Simulation summary

[DFT-LDA] Ni2MnGe2 (Cmcm, #63), biaxial ε_∥ = -3%, (100) plane (remark: doubtful): lattice constant a = 4.074 Å, lattice constant b = 6.470 Å, lattice constant c = 9.328 Å, density = 8.579 g/cm³, mean distance to the nearest neighbour = 2.284 Å, shortest distance from Mn to its first shell of neighbours = 2.457 Å
[DFT (PBE)] BaK2Si4 (Ima2, #46), +0.8% axial strain in the [010] direction: lattice constant a = 10.00 Å, lattice constant b = 19.35 Å, lattice constant c = 8.954 Å, density = 2.513 g/cm³, mean distance to the nearest neighbour = 2.807 Å, shortest distance from Si to its first shell of neighbours = 2.404 Å
[PET-MAD-S 1.6 (machine-learned potential)] Pb5C4Ge (R3m, #160): shear modulus (Hill average) = 30.47 GPa, Young's modulus (Hill average) = 79.45 GPa, elastic constant C11 = 116.5 GPa, elastic constant C12 = 42.28 GPa, elastic constant C13 = 42.37 GPa, elastic constant C33 = 120.9 GPa
[GFN1-xTB (tight binding)] Bi2Pb2Se5 (P-3m1, #164), biaxial ε_∥ = +1%, (0001) plane: energy relative to the unstrained cell = 1.315 meV/atom, mean in-plane stress, positive in tension = 0.807 GPa
[revTPSS] NiAs-type MoN (P63/mmc): density of states within about 0.2 eV of the Fermi level = 0.453 states/eV per atom
[r2SCAN meta-GGA] Ag3VO4 (C2/c), -1.5% biaxial strain in the (001) plane: mean electron mass = 1.42 m_e
[r2SCAN0] CaSr2F6 (Immm, #71), biaxial ε_∥ = +1.2%, (001) plane: calculated band gap = 10.20 eV
[DFT (PBEsol)] magnesium monoxide, sheet: highest zone-centre vibration of the computed cell = 652.2 cm⁻¹